Calculated properties

octafluorocyclobutane adsorbed on bare Si0.5Ge0.5(100), with buckled dimers (p(2×2)), molecularly adsorbed at 0.82 per nm²; ωB97M-V//r²SCAN+rVV10 (remark: the same calculation in r2SCAN+rVV10 missed its lab check; one random arrangement of the alloy); E_ads (negative for stable adsorption) -0.46 eV
monoclinic HfO2, carbon-tin pair (C_O–Sn_Hf), net charge +4, oxygen site of coordination number 3, defect symmetry C1; r²SCAN; mean separation of the defect's carbon atom from 3 neighbouring oxygen atoms 1.288 Å; total magnetic moment (spin contribution) 0 μ_B
aq. reaction yielding BH2(NH2) + Si(NH2)3(OP(O)(OH)2) from Si(NH2)3(NHBH2) + H3PO4, non-ionized species at 1 mol·L⁻¹ in pure water, solvent not modeled explicitly; ωB97M-V/C-PCM//B3LYP-D4 (remark: checked against only a few measurements); ΔG of reaction (25 °C) -82.4 kJ mol⁻¹
the reaction CH3CH2OH* → CH2CH2OH* + H* on Ir(111); harmonic transition-state theory on r²SCAN+rVV10//rev-vdW-DF2 (remark: the same calculation in rev-vdW-DF2 missed its lab check on barriers); log10 of the rate constant of the forward reaction in s⁻¹ at 200 °C 7.2; log10 of the rate constant of the forward reaction in s⁻¹ at 300 °C 8.0; log10 of the rate constant of the forward reaction in s⁻¹ at 400 °C 8.6; lg(k_rev/s⁻¹) at 300 °C, site-normalised, unit coverages 5.3; log10 of the probability of reaction per surface impingement from the gas at 300 °C -0.4
gas-phase reaction SiMe3(NC4H8) → SiMe3 + NC4H8, NC4H8: pyrrolidino; ωB97M(2)//PBE0-D3(BJ) (remark: not checked against measurements); BDE_298 400.4 kJ mol⁻¹
gaseous CHFBr2, name: dibromofluoromethane; ωB97X-D3(BJ); internuclear separation R(C–H) 1.086 Å; internuclear separation R(C–F) 1.349 Å; central atom–ligand distance d(C–Br) 1.919 Å; angle Br-C-Br 112 deg; Br-C-F bond angle 110 deg; Br-C-H bond angle 108 deg
RuAl (Pm-3m), chlorine on the aluminum site; GGA-PBEsol (remark: not checked against measurements); relative formation energy of Cl (most stable site = 0) under extreme Ru-rich conditions, at which a native defect forms at no energy cost 0.00 eV; relative formation energy of Cl (most stable site = 0) under extreme Al-rich conditions, at which a native defect forms at no energy cost 1.44 eV; ΔE_f relative to the most stable Cl site (midpoint chemical potentials) 0.30 eV
hydroxylated ZrO2(-111) in the monoclinic phase, with 4.5 bridging OH/nm², reaction O-H* + Ru(tmm)(CO)3 → O-Ru(CO)3(tmm·H)* (Ru(tmm)(CO)3 = tricarbonyl(trimethylenemethane)ruthenium), lateral cell area: 1.33 nm²; ωB97M-V//r²SCAN+rVV10 (remark: r2SCAN+rVV10 missed its lab check on barriers; a lower path may exist); activation barrier relative to the adsorbed state 1.27 eV; energy of the transition state with respect to the separated reactants 0.44 eV
amorphous-phase HfSiO4, reaction Si-O + H2O → Si-OH + H-O of one molecule with one Si-O bond, scissile bond of 1.68 Å chosen to give a low-energy product, attacked Si center 4-fold coordinated by O, departing O 2-fold by Si with a bond angle of 130°; rev-vdW-DF2 on r²SCAN+rVV10 geometries (remark: the same calculation in r2SCAN+rVV10 missed its lab check on reaction energies; a learned potential made the glass; other bonds change too; the search is unsure in glasses with a metal); product-state energy with the free molecule plus empty glass as the zero of energy (negative = more stable) -0.80 eV
decomposition of surface-bound CH3 to CH2* and H* on Ru/Si-terminated CsCl-type RuSi (110); harmonic transition-state theory on optB88-vdW//rev-vdW-DF2 (remark: the same calculation in rev-vdW-DF2 missed its lab check on barriers); log10 of the rate constant of the forward reaction in s⁻¹ at 200 °C 4.4; log10 of the rate constant of the forward reaction in s⁻¹ at 300 °C 5.6; log10 of the rate constant of the forward reaction in s⁻¹ at 400 °C 6.5; lg(k_rev/s⁻¹) at 300 °C, site-normalised, unit coverages 9.8
[Cr(NH3)(OH)(H2O)4]²⁺ dissolved in water, octahedral coordination, spin quartet; B3LYP-D4/C-PCM with no outer waters; chromium–ammonia bond length 2.058 Å; chromium–hydroxide bond length 1.859 Å; r_min(Cr–O_water) 2.025 Å; Cr–H2O bond length (max) 2.084 Å
amorphous In-Ga-Zn oxide (In:Ga:Zn = 1:2:1), In atom (neighbours O at 2.13, 2.13, 2.21, 2.21, 2.27 and 2.32 Å; nearest metal Ga at 3.04 Å; 3.41 Å from the defect) at an O vacancy (charge +1; the missing O was bonded to 1 In, 1 Ga and 1 Zn; nearest metals Ga at 1.9 Å, Zn at 2.0 Å, In at 2.6 Å, In at 3.1 Å and Ga at 3.4 Å); HSE06 on r²SCAN geometries (remark: not checked against measurements; a learned potential made the glass; this method's Ga and In couplings were 30 to 70% too small in two measured radicals; the isotropic part lacks core polarization; this form is never the stable one in HSE06); isotropic hyperfine parameter a for In-115 55.1 MHz; smallest-magnitude eigenvalue of the In-115 hyperfine matrix 54.8 MHz; ¹¹⁵In hyperfine coupling tensor principal component (intermediate in magnitude) 54.9 MHz; A_max(¹¹⁵In) (hyperfine principal value of largest magnitude) 55.5 MHz
a-InGaZnO4 (cooling rate 3 K/ps), Ga atom (bonded to 4 O at 1.81 to 1.90 Å), quenched, defect-free, sample ID 3; HSE06 on r²SCAN geometries (remark: such values missed their lab check; a learned potential made the glass); ⁷¹Ga quadrupolar coupling constant C_Q 17.3 MHz
the reaction Ru(C2H5)Cp(CO)2* → RuCp(CO)2* + C2H5* on Ru(0001) precovered with 10.1 H per nm², 1.59 nm² cell; rev-vdW-DF2 (remark: the search may have missed a lower arrangement of the layer); length of the breaking Ru-C bond in the transition state 2.61 Å; magnitude of the imaginary frequency at the transition state in the rigid-slab approximation 322 cm^-1; Q_ads^TS (Bader, net) -0.73 e; ΔZPE‡ (forward) -0.10 eV
an N dangling bond (backed by three Ga) near the interface of Al2O3 on Al0.25Ga0.75N(0001), 1.0 Å into the Al0.25Ga0.75N from interface 2, the N face, (000-1), of Al0.25Ga0.75N against Al2O3, total charge 0, reaction: N-H + H′2 → N-H′ + HH′; HISS + transition-state theory with a kT/h prefactor (remark: one path at one site in one model; more than one step, with one saddle converged; not checked against measurements); log10 of the forward rate constant (s⁻¹) from the ZPE-corrected barrier at 125 °C -13.1; log10 of the forward rate constant (s⁻¹) from the ZPE-corrected barrier at 400 °C -2.2; log10 k_r (s⁻¹, ZPE-corrected, T = 125 °C) -13.1; log10 k_r (s⁻¹, ZPE-corrected, T = 400 °C) -2.2
SiO2 on biaxially strained Si0.75Ge0.25(001) (in-plane lattice constant of Si), Si dangling bond (backed by two Si and one Ge, a centre of the Pb family) near the interface, 0.9 Å into the Si0.75Ge0.25 from interface 1, total charge 0, reaction: Si-H + H2O → Si-OH + H2; r²SCAN+rVV10 (remark: one path at one site in one model; an end point may not be fully relaxed; the reactants have a lower arrangement; not checked against measurements); initial-state energy E_IS referenced to the isolated neutral passivated dangling bond and H2O(g) -0.22 eV
the sublimation 1/2 Y2(C5H4Me)4(OiPr)2(s) → YC15H21O(g), molecular crystal, space group P21/c, 2 formula units per primitive cell; PBE0-D4//rev-vdW-DF2 (remark: the same calculation in rev-vdW-DF2 missed its lab check on differences between like compounds); E_sub (no ZPE or thermal corrections) 184.6 kJ mol⁻¹; sublimation enthalpy at 298 K from the static energy with a −2RT correction 179.7 kJ mol⁻¹
Ce-doped tetragonal ZrO2 (P42/nmc) with 6.25% of the cation sites substituted, unstressed, disorder represented by a single Zr30Ce2O64 quasirandom cell; r²SCAN+rVV10 (remark: not checked against measurements); K_VRH 191 GPa; Hill-averaged shear modulus 77 GPa
CH2C(O)CHC(CH)O(a) → CH2C(O)CHC(C)O(a) + H(a) on the Mo(111) facet; rev-vdW-DF2 (remark: not checked against measurements); surface reaction energy ΔE, each adsorbate in its own cell -0.79 eV
wurtzite AlN (P63mc), gallium-oxygen pair (Ga_Al–O_N), global-minimum configuration found for each charge state; DD-r²SCAN (remark: not checked against measurements); lowest principal value of the defect elastic dipole, q = +1, Fermi energy at the valence-band maximum (expansion positive) -2.4 eV; elastic dipole tensor, middle principal component, q = +1, E_F at VBM, positive if the defect expands the lattice -1.9 eV; P_max(q = +1, E_F = E_VBM), largest eigenvalue of the elastic dipole tensor (positive = expansion) 7.4 eV
Sc,P-codoped polar orthorhombic HfO2 (Pca2₁) with 9.38% Sc and 9.38% P on the cation sites, unstressed, one Hf26Sc3P3O64 special quasi-random structure, single-domain, long axis labelled 1, positive 3 along the polarization relative to the fluorite parent phase; r²SCAN+rVV10; clamped-ion elastic stiffness constant c33 431 GPa
In-Ga-Zn oxide (amorphous, 1:3:6 metal atomic ratio), Zn atom (bonded to 4 O; 2.40 Å from the defect) at interstitial H (charge +1; as a hydroxyl; nearest metals Zn at 2.4 Å, Zn at 2.5 Å, Zn at 2.6 Å, Zn at 2.8 Å and Zn at 2.9 Å); HSE06 on r²SCAN geometries (remark: such values missed their lab check; a learned potential made the glass; includes a lasting rearrangement of the glass); ⁶⁷Zn NMR quadrupolar coupling parameter C_Q 13.2 MHz
the gas-phase reaction Pt(CH3)3Cp → Pt(CH3)2 + cyclo[CH(CH3)CHCHCHCH]; ωB97M-V//PBE0-D3(BJ) (remark: not checked against measurements); molar enthalpy of reaction at 298 K 144.0 kJ mol⁻¹
Si–O bond scission by water in the low-k SiOCH cluster model Si(CH3)2(OH)–OSiH3 under aqueous conditions, pure water, 3 explicit water molecules added, associative alternative to the lowest pathway identified; ωB97M-V/SMD//B3LYP-D4 (remark: this method missed its lab check); Gibbs free energy barrier at 25 °C (largest rise from the reactants or any preceding minimum) 130.3 kJ mol⁻¹
interstitial metal atom, Y, in a-SiN:H with hydrogen concentration of 20 at.%, lowest-energy site per supercell, averaged over supercells; PBEsol on r²SCAN geometries (remark: not checked against measurements; the glass is a bond-switching model); (1+/3+) charge transition level above the VBM 0.88 eV
MgIr3Si7 (R-3c), cell and coordinates from the r²SCAN meta-GGA; r²SCAN + Boltzmann transport with a constant mean free path (remark: not checked against measurements); relative resistivity change in a transverse magnetic field (orbital effect, averaged over three axes, B times mean free path of 100 T nm) 1.7 %; relative resistivity change in a transverse magnetic field (orbital effect, averaged over three axes, B times mean free path of 1000 T nm) 29 %; longitudinal orbital MR ratio [ρ(B) − ρ(0)]/ρ(0) at Bℓ = 100 T nm, three-axis mean 0.86 %; longitudinal orbital MR ratio [ρ(B) − ρ(0)]/ρ(0) at Bℓ = 1000 T nm, three-axis mean 13 %
Lu-substituted polar orthorhombic Hf0.5Zr0.5O2 with Lu on 12.5% of cation sites and 3.12% of the O sites vacant to compensate it, no applied stress, one quasirandom Hf14Zr14Lu4O62 supercell, single-domain homogeneous reversal, Pbcm-mediated, O crossing from one side of the cation planes to the other; r²SCAN (remark: not checked against measurements); polarisation switching barrier 177.6 meV per formula unit; ΔE(reversed − initial), same dopant site occupancy 15.4 meV per formula unit; spontaneous polarisation along c, taken as half the switched charge 70.9 μC cm⁻²
gaseous SnOI2⁻, doublet, anion of: diiodooxotin; ωB97X-D3(BJ); internuclear separation R(Sn–O) 1.876 Å; central atom–ligand distance d(Sn–I) 2.778 Å; angle I-Sn-I 99 deg; I-Sn-O bond angle 112 deg
α-In2Se3-structured Ga2Se3 single layer, relaxed from an initially polar configuration at a biaxial strain of +4%, lower cations in fourfold and upper cations in sixfold coordination; r²SCAN (remark: not checked against measurements; another form is lower than the polar one); a-axis lattice constant 3.945 Å; separation of the two outermost atomic planes 6.15 Å; height of the middle anion above the metals' mean 0.381 Å; perpendicular 2D polarization P_⊥ (positive from bottom to top) -10.03 pC/m; change in electrostatic potential from the vacuum below to the vacuum above -1.133 V; mean in-plane 2D stress (positive if tensile) 4.46 N/m
ordered Hf0.5Zr0.5O2 (Pc), aluminum-hydrogen pair (Al_Hf–H_i), polar orthorhombic phase, Hf and Zr in alternate (001) planes, charge -2, atom: Al with 6 O at 1.89 to 2.11 Å, part of the defect; HSE06 ΔSCF on r²SCAN geometries (remark: such values missed their lab check, which had only other elements); Al 2p XPS chemical shift vs. Al on the Hf site (q = -1) -0.16 eV
dissociative electron attachment to gas-phase AlF3 yielding F⁻ and AlF2; B2GP-PLYP-D3(BJ)//ωB97X-D3(BJ) (remark: not checked against measurements); thermodynamic energy threshold E_thr at 0 K 3.23 eV
monoclinic (P21/c) HfO2 with Sr on 6.25% of the cation sites and compensating vacancies on 3.12% of the O sites, with the dopants filling adjacent cation planes in turn, normal to the polar phase's b axis, stress-free, Hf30Sr2O62 cell; GGA-PBEsol (remark: not checked against measurements); energy relative to the polar orthorhombic Pca2_1 phase -34.8 meV per formula unit